Task: estimate the r2SCAN result for In substituting for Al in NiAl2O4 (space group I41/amd) (1 in 8).
Answer: density of states N(E) averaged over approximately E_F ± 0.4 eV 0.004 states/eV per atom, total magnetic moment per cell 8 μ_B and maximum spin magnetic moment on a single atom 1.663 μ_B